DFT results

At the r2SCAN meta-GGA level, trigonal Cu2Ga3 in P-3m1 (+1.5% strain applied along the [0001] axis) shows a mean lateral strain ε_lat of -0.441 %.

According to r2SCAN meta-GGA, SrCa3S4 in P4/mmm (-1.5% uniaxial strain along [110]) has a mean lateral strain ε_lat of 0.222 %.

At the r2SCAN meta-GGA level, BeZnTe2 in P-4m2 (+0.75% uniaxial strain along [001]) shows a mean lateral strain ε_lat of -0.240 %.

According to r2SCAN meta-GGA, alpha-GaN (-1.2% strain applied along the [11-20] axis) has a mean lateral strain ε_lat of 0.297 %.

At the r2SCAN meta-GGA level, tetragonal CuPS3 in P42/mnm (+2.4% strain applied along the [001] axis) shows a mean lateral strain ε_lat of -1.270 %.

At the r2SCAN meta-GGA level, trigonal K3HCl2 in P-3m1 (-1.5% strain applied along the [11-20] axis) shows a mean lateral strain ε_lat of 0.441 %.

At the r2SCAN meta-GGA level, hexagonal La2O3 (+2% strain applied along the [1-100] axis) shows a mean lateral strain ε_lat of -0.804 %.

According to HSE06 hybrid DFT, InFeB2O6 in R-3 (+2% uniaxial strain along [11-20]) (remark: not the ground state) has a mean lateral strain ε_lat of -0.646 %.

According to r2SCAN meta-GGA, Zr2CO in R-3m (+0.5% uniaxial strain along [0001]) has a mean lateral strain ε_lat of -0.133 %.

At the r2SCAN meta-GGA level, bct In (+1.6% strain applied along the [110] axis) shows a mean lateral strain ε_lat of -0.521 %.

At the r2SCAN+D3(BJ) level, ε-InSe in P-6m2 (+1% uniaxial strain along [11-20]) shows a mean lateral strain ε_lat of -0.286 %.

According to r2SCAN meta-GGA, rhombohedral ordered Sn0.6Si0.3Ge0.1 in R3m (-1% strain applied along the [11-20] axis) has a mean lateral strain ε_lat of 0.251 %.

According to r2SCAN meta-GGA, 3R-CuInO2 (+0.5% strain applied along the [0001] axis) has a mean lateral strain ε_lat of -0.202 %.

At the r2SCAN meta-GGA level, Sc3InN4 in P4/mmm (+1.5% uniaxial strain along [001]) shows a mean lateral strain ε_lat of -0.356 %.

According to r2SCAN meta-GGA, hexagonal Ba2CuAu in P63/mmc (-1.5% strain applied along the [1-100] axis) has a mean lateral strain ε_lat of 0.446 %.

According to r2SCAN meta-GGA, rhombohedral CdSnAsSb in R3m (+3% strain applied along the [0001] axis) has a mean lateral strain ε_lat of -0.465 %.

According to r2SCAN meta-GGA, tetragonal BeZnSe2 in P-4m2 (-1% strain applied along the [001] axis) has a mean lateral strain ε_lat of 0.326 %.

At the r2SCAN meta-GGA level, InGa4AlSb6 in P3m1 (-3% uniaxial strain along [11-20]) shows a mean lateral strain ε_lat of 0.721 %.

According to r2SCAN meta-GGA, CaSiTeO6 in P-6c2 (+1.5% uniaxial strain along [0001]) has a mean lateral strain ε_lat of -0.163 %.

At the r2SCAN meta-GGA level, layered LiCoO2 (+2.4% strain applied along the [1-100] axis) shows a mean lateral strain ε_lat of -0.513 %.

At the r2SCAN meta-GGA level, β-Sn in I41/amd (-1% strain applied along the [001] axis) shows a mean lateral strain ε_lat of 0.305 %.

At the r2SCAN meta-GGA level, tetragonal YPtAuAg in I-4m2 (-0.5% strain applied along the [001] axis) shows a mean lateral strain ε_lat of 0.288 %.

At the r2SCAN+D3(BJ) level, trigonal NbMoS3Se in P3m1 (+0.75% strain applied along the [11-20] axis) shows a mean lateral strain ε_lat of -0.166 %.

At the r2SCAN+D3(BJ) level, rhombohedral Sb2Te3 in R-3m (-1.6% uniaxial strain along [1-100]) shows a mean lateral strain ε_lat of 0.535 %.

At the r2SCAN meta-GGA level, tetragonal LaCr2Si2C in P4/mmm (-1% strain applied along the [001] axis) shows a mean lateral strain ε_lat of 0.157 %.